Simulation summary

crystal	space group	system	theory	result
ordered Hg0.5Zn0.5Se0.5Te0.5	P2, #3	neutral Se-site vacancy (V_Se) (3-fold site), cell size N_atoms = 24	DFT (PBEsol)	average outward relaxation of the first-neighbor shell around the defect -0.106 Å; largest host-atom relaxation distance 1.249 Å
Ni4ZrAs2	P42/mnm, #136	(001) surface, 3.7 Å thick	DFT (r2SCAN)	work function Φ 4.59 eV